DFT results

crystal	space group	system	theory	remark	result	experiment
trigonal Ba₃Sc₂MoO₉	P-3m1	T = 300 K	DFT (r2SCAN)	-	κ_L along a 4.8 W m-1 K-1; lattice thermal conductivity along the b axis 4.8 W m-1 K-1; phonon thermal conductivity parallel to c 4.9 W m-1 K-1	-
alpha-Ce₂S₃	-	T = 600 K	DFT (r2SCAN)	-	phonon thermal conductivity (κ_ph) 1.3 W m-1 K-1; isotope-pure lattice thermal conductivity (LTC) 1.3 W m-1 K-1; lattice thermal conductivity at a crystallite size of 100 nm 1.1 W m-1 K-1; phonon thermal diffusivity 0.75 mm²/s; isochoric heat capacity Cv 1.68 MJ/(m³ K); heat-capacity-weighted relative anharmonic linewidth (% of phonon frequency) 4.3	-
monoclinic Rb₄Fe₂O₅	C2/c	T = 300 K	r²SCAN+U	-	κ_L along a 0.90 W m-1 K-1; lattice thermal conductivity along the b axis 0.74 W m-1 K-1; phonon thermal conductivity parallel to c 1.0 W m-1 K-1	-
Ge8Te7Se	R3m	at 300 K	r²SCAN+rVV10	-	κ_L along a 2.8 W m-1 K-1; lattice thermal conductivity along the b axis 2.8 W m-1 K-1; phonon thermal conductivity parallel to c 1.7 W m-1 K-1	-
hexagonal Ag₂HfF₆	P-62m	T = 300 K	DFT (r2SCAN)	-	κ_L along a 1.1 W m-1 K-1; lattice thermal conductivity along the b axis 1.1 W m-1 K-1; phonon thermal conductivity parallel to c 3.1 W m-1 K-1	-
monoclinic Pr₂Ta₂O₇Cl₂	C2/m	T = 300 K	DFT (r2SCAN)	-	κ_L along a 4.5 W m-1 K-1; lattice thermal conductivity along the b axis 11 W m-1 K-1; phonon thermal conductivity parallel to c 4.3 W m-1 K-1	-
Rh2UO6	P42/mnm	at 600 K	DFT (r2SCAN)	-	κ_L along a 9.3 W m-1 K-1; lattice thermal conductivity along the b axis 9.3 W m-1 K-1; phonon thermal conductivity parallel to c 10 W m-1 K-1	-
triclinic Mg₂MnNbO₆	P1	T = 300 K	r²SCAN+U	-	phonon thermal conductivity (κ_ph) 7.7 W m-1 K-1; isotope-pure lattice thermal conductivity (LTC) 7.7 W m-1 K-1; lattice thermal conductivity at a crystallite size of 100 nm 5.1 W m-1 K-1; phonon thermal diffusivity 2.6 mm²/s; isochoric heat capacity Cv 2.93 MJ/(m³ K); heat-capacity-weighted relative anharmonic linewidth (% of phonon frequency) 1.8	-
trigonal SbB₂O₄F	P3₂	T = 600 K	DFT (r2SCAN)	-	κ_L along a 1.3 W m-1 K-1; lattice thermal conductivity along the b axis 1.3 W m-1 K-1; phonon thermal conductivity parallel to c 2.5 W m-1 K-1	-
W	Im-3m	at 600 K	DFT (r2SCAN)	metallic, and in good metals electrons carry most of the heat; by r2SCAN, their part is 140 W/(m K) at 300 K; the lattice part leaves out scattering by electrons, so may be too high	phonon thermal conductivity (κ_ph) 88 W m-1 K-1; isotope-pure lattice thermal conductivity (LTC) 100 W m-1 K-1; lattice thermal conductivity at a crystallite size of 100 nm 45 W m-1 K-1; phonon thermal diffusivity 34 mm²/s; isochoric heat capacity Cv 2.57 MJ/(m³ K); heat-capacity-weighted relative anharmonic linewidth (% of phonon frequency) 0.17	-
monoclinic Ba₂TiO₄	P2₁/c	T = 300 K	DFT (r2SCAN)	-	κ_L along a 1.1 W m-1 K-1; lattice thermal conductivity along the b axis 1.6 W m-1 K-1; phonon thermal conductivity parallel to c 1.1 W m-1 K-1	-
MnFe(PO4)2	Pmn21	at 300 K	r²SCAN+U	-	κ_L along a 5.0 W m-1 K-1; lattice thermal conductivity along the b axis 3.9 W m-1 K-1; phonon thermal conductivity parallel to c 4.5 W m-1 K-1	-
LiNi2P3O10	P21/m	at 300 K	r²SCAN+U	-	phonon thermal conductivity (κ_ph) 5.5 W m-1 K-1; isotope-pure lattice thermal conductivity (LTC) 5.6 W m-1 K-1; lattice thermal conductivity at a crystallite size of 100 nm 3.7 W m-1 K-1; phonon thermal diffusivity 2.2 mm²/s; isochoric heat capacity Cv 2.53 MJ/(m³ K); heat-capacity-weighted relative anharmonic linewidth (% of phonon frequency) 2.0	-
hexagonal Ca₄OCl₆	P6₃mc	T = 300 K	DFT (r2SCAN)	-	κ_L along a 0.96 W m-1 K-1; lattice thermal conductivity along the b axis 0.96 W m-1 K-1; phonon thermal conductivity parallel to c 1.1 W m-1 K-1	-
beta-VO(PO4)	Pnma	at 300 K	DFT (r2SCAN)	-	phonon thermal conductivity (κ_ph) 5.4 W m-1 K-1; isotope-pure lattice thermal conductivity (LTC) 5.4 W m-1 K-1; lattice thermal conductivity at a crystallite size of 100 nm 4.1 W m-1 K-1; phonon thermal diffusivity 2.4 mm²/s; isochoric heat capacity Cv 2.23 MJ/(m³ K); heat-capacity-weighted relative anharmonic linewidth (% of phonon frequency) 1.7	-
trigonal MoSeS	P-3m1	T = 300 K	r²SCAN+rVV10	-	κ_L along a 66 W m-1 K-1; lattice thermal conductivity along the b axis 66 W m-1 K-1; phonon thermal conductivity parallel to c 1.7 W m-1 K-1	-
orthorhombic Ni₃(AsO₄)₂	Cmce	T = 300 K	r²SCAN+U	-	phonon thermal conductivity (κ_ph) 15 W m-1 K-1; isotope-pure lattice thermal conductivity (LTC) 15 W m-1 K-1; lattice thermal conductivity at a crystallite size of 100 nm 7.9 W m-1 K-1; phonon thermal diffusivity 5.2 mm²/s; isochoric heat capacity Cv 2.88 MJ/(m³ K); heat-capacity-weighted relative anharmonic linewidth (% of phonon frequency) 1.3	-
triclinic ordered TiGe₀.₂₅Si₁.₇₅	P-1	T = 600 K	DFT (r2SCAN)	metallic, and in good metals electrons carry most of the heat; by PBEsol, their part is 39 W/(m K) at 300 K; the lattice part leaves out scattering by electrons, so may be too high	κ_L along a 9.3 W m-1 K-1; lattice thermal conductivity along the b axis 5.9 W m-1 K-1; phonon thermal conductivity parallel to c 9.2 W m-1 K-1	-
TlCoF3	Pm-3m	at 300 K	r²SCAN+U	-	phonon thermal conductivity (κ_ph) 2.9 W m-1 K-1; isotope-pure lattice thermal conductivity (LTC) 2.9 W m-1 K-1; lattice thermal conductivity at a crystallite size of 100 nm 2.5 W m-1 K-1; phonon thermal diffusivity 1.1 mm²/s; isochoric heat capacity Cv 2.68 MJ/(m³ K); heat-capacity-weighted relative anharmonic linewidth (% of phonon frequency) 4.2	-
rhombohedral YScO₃	R-3	T = 300 K	DFT (r2SCAN)	-	κ_L along a 9.8 W m-1 K-1; lattice thermal conductivity along the b axis 9.8 W m-1 K-1; phonon thermal conductivity parallel to c 9.5 W m-1 K-1	YScO3 (cubic sesquioxide, Ia-3): thermal conductivity = 4.1 W/(m K) (single crystal, undoped)
BaDy2S4	Pnma	at 300 K	r²SCAN+rVV10	-	κ_L along a 2.6 W m-1 K-1; lattice thermal conductivity along the b axis 5.5 W m-1 K-1; phonon thermal conductivity parallel to c 2.8 W m-1 K-1	-
Pt2Al	Pnma	at 600 K	DFT (r2SCAN)	metallic, and in good metals electrons carry most of the heat; the lattice part leaves out scattering by electrons, so may be too high	κ_L along a 1.4 W m-1 K-1; lattice thermal conductivity along the b axis 1.4 W m-1 K-1; phonon thermal conductivity parallel to c 0.99 W m-1 K-1	-
SrMg2S3	P-3m1	at 300 K	DFT (r2SCAN)	-	phonon thermal conductivity (κ_ph) 3.8 W m-1 K-1; isotope-pure lattice thermal conductivity (LTC) 3.8 W m-1 K-1; lattice thermal conductivity at a crystallite size of 100 nm 2.9 W m-1 K-1; phonon thermal diffusivity 2.0 mm²/s; isochoric heat capacity Cv 1.85 MJ/(m³ K); heat-capacity-weighted relative anharmonic linewidth (% of phonon frequency) 2.4	-
monoclinic Ag₂Ga₂GeO₆	C2/m	T = 600 K	DFT (r2SCAN)	-	κ_L along a 6.9 W m-1 K-1; lattice thermal conductivity along the b axis 6.4 W m-1 K-1; phonon thermal conductivity parallel to c 9.6 W m-1 K-1	-